Crystal; Space group; Functional; Remark; Result
rhombohedral La6HfO12; R-3, no. 148; r2SCAN; -; "elongation of the equilibrium shape 1; flatness of the equilibrium shape 1.05; share of the equilibrium shape on its main form of face 51 %; mean surface energy of the equilibrium shape 0.61 J/m²; formation energy of a 5 nm particle -3.380 eV per atom; sphericity of the equilibrium shape 0.89"
orthorhombic YbMgAu; Pnma, no. 62; r2SCAN; -; "elongation of the equilibrium shape 1.02; flatness of the equilibrium shape 1.01; share of the equilibrium shape on its main form of face 30 %; mean surface energy of the equilibrium shape 0.921 J/m²; formation energy of a 5 nm particle -0.567 eV per atom; sphericity of the equilibrium shape 0.95"
Ti3O; P312; r2SCAN; -; "elongation of the equilibrium shape 1; flatness of the equilibrium shape 1.07; share of the equilibrium shape on its main form of face 50 %; mean surface energy of the equilibrium shape 2.083 J/m²; formation energy of a 5 nm particle -1.294 eV per atom; sphericity of the equilibrium shape 0.93"
tetragonal PrRh2Si2; I4/mmm, no. 139; r2SCAN; -; "elongation of the equilibrium shape 1; flatness of the equilibrium shape 1.26; share of the equilibrium shape on its main form of face 35.4 %; mean surface energy of the equilibrium shape 1.64 J/m²; formation energy of a 5 nm particle -0.915 eV per atom; sphericity of the equilibrium shape 0.95"
Y2Zn3; Cmcm; r2SCAN+rVV10; -; "elongation of the equilibrium shape 1.2; flatness of the equilibrium shape 1.064; mean surface energy of the equilibrium shape 1.28 J/m²; formation energy of a 5 nm particle -0.180 eV per atom; sphericity of the equilibrium shape 0.94"
orthorhombic Sc3TaN4; Cmmm, no. 65; r2SCAN+rVV10; -; "elongation of the equilibrium shape 1.03; flatness of the equilibrium shape 1.007; mean surface energy of the equilibrium shape 1.76 J/m²; formation energy of a 5 nm particle -1.898 eV per atom; sphericity of the equilibrium shape 0.81"
Sr3SO6; R-3; r2SCAN; -; "elongation of the equilibrium shape 1.21; flatness of the equilibrium shape 1; share of the equilibrium shape on its main form of face 38 %; mean surface energy of the equilibrium shape 0.59 J/m²; formation energy of a 5 nm particle -2.284 eV per atom; sphericity of the equilibrium shape 0.93"
HfFe6Ga6; Immm; r2SCAN; -; "elongation of the equilibrium shape 1.006; flatness of the equilibrium shape 1.02; share of the equilibrium shape on its main form of face 21 %; mean surface energy of the equilibrium shape 1.86 J/m²; formation energy of a 5 nm particle -0.045 eV per atom; sphericity of the equilibrium shape 0.96"
rhombohedral Pt2Te3; R-3m, no. 166; r2SCAN+rVV10; -; "elongation of the equilibrium shape 1; flatness of the equilibrium shape 3.446; share of the equilibrium shape on its main form of face 59 %; mean surface energy of the equilibrium shape 0.51 J/m²; formation energy of a 5 nm particle -0.287 eV per atom; sphericity of the equilibrium shape 0.72"
orthorhombic AuTa2S4; Imm2, no. 44; r2SCAN; with most of the surface rearranged; "elongation of the equilibrium shape 1.12; flatness of the equilibrium shape 1.31; share of the equilibrium shape on its main form of face 33 %; mean surface energy of the equilibrium shape 0.76 J/m²; formation energy of a 5 nm particle -0.876 eV per atom; sphericity of the equilibrium shape 0.92"
tetragonal HoFe2Ge2; I4/mmm, no. 139; r2SCAN; -; "elongation of the equilibrium shape 1; flatness of the equilibrium shape 1.27; mean surface energy of the equilibrium shape 1.34 J/m²; formation energy of a 5 nm particle -0.293 eV per atom; sphericity of the equilibrium shape 0.91; share of the equilibrium shape on {001} 0.2 %"
orthorhombic LaNi2AsN; Cmcm, no. 63; r2SCAN; -; "elongation of the equilibrium shape 1.1; flatness of the equilibrium shape 1.028; share of the equilibrium shape on its main form of face 67 %; mean surface energy of the equilibrium shape 1.00 J/m²; formation energy of a 5 nm particle -0.712 eV per atom; sphericity of the equilibrium shape 0.90"